First-principles data

At the PET-OMat-S (machine-learned potential) level, a neutral As-on-Sb antisite (next to 5 In and 1 Sb) in In3AsSb2 (Cm) (24-atom cell, from the pure elements) shows an E_f of -0.05 eV.
According to TM, a neutral magnesium vacancy (next to 2 Cu, 1 Ir, 5 La and 4 Mg) in CuIrLa₂Mg₄ (Amm2) (24-site supercell, all Δμ = 0 relative to the elemental phases) (remark: doubtful: it includes the strain energy of another functional's geometry) has an E_f of 1.81 eV.
According to PBEsol, a neutral nitrogen vacancy (next to 3 Al and 1 Ga) in AlGa₂N₂P (P3m1) (24-site supercell, all Δμ = 0 relative to the elemental phases) has an E_f of 4.06 eV.
At the r²SCAN+rVV10 level, a neutral bromine vacancy (4-fold site) in Br₆NaRb₂Sc (I4/m) (30-site supercell, all Δμ = 0 relative to the elemental phases) (remark: doubtful: it includes the strain energy of another functional's geometry) shows an E_f of 4.14 eV.
According to SevenNet-0 (machine-learned potential), a neutral mercury vacancy in CsHgNaTe₂ (C2/m) (30-site supercell, all Δμ = 0 relative to the elemental phases) (remark: doubtful: the cell, or its vacuum, may be too small for this result) has an E_f of 1.75 eV.
At the r2SCAN level, a neutral yttrium vacancy in AlFe₃Y₂ (R-3m) (24-site supercell, all Δμ = 0 relative to the elemental phases) shows an E_f of 1.71 eV.
According to MACE-MPA-0 (machine-learned potential), a neutral platinum vacancy (site 2 of 2) in CrPt₄ (C2/m) (supercell size: 30 atoms, chemical potential limit: Cr-rich) has an E_f of 1.03 eV.
According to PBEsol, neutral interstitial fluorine in F₃Ge₃O₄P (P1) (33-site supercell, all Δμ = 0 relative to the elemental phases) has an E_f of -1.85 eV.
At the r2SCAN level, a neutral lanthanum vacancy (6-fold site) in BLaNi₃Pd (P6/mmm) (36-site supercell, all Δμ = 0 relative to the elemental phases) shows an E_f of 3.31 eV.
At the HSE06 level, a neutral sulfur vacancy (site 1 of 3) in Mg₂S₃Se₃Zn₄ (Cm) (24-site supercell, all Δμ = 0 relative to the elemental phases) (remark: doubtful: it includes the strain energy of another functional's geometry) shows an E_f of 4.01 eV.
At the rVV10 level, a neutral S vacancy (site 2 of 4) in Ta2WVS8 (Imm2) (24-atom cell, from the pure elements) shows an E_f of 3.07 eV.
According to PET-OMAD-S (machine-learned potential), a neutral silver vacancy in AgGe₃Sr (I4mm) (25-site supercell, all Δμ = 0 relative to the elemental phases) has an E_f of 0.79 eV.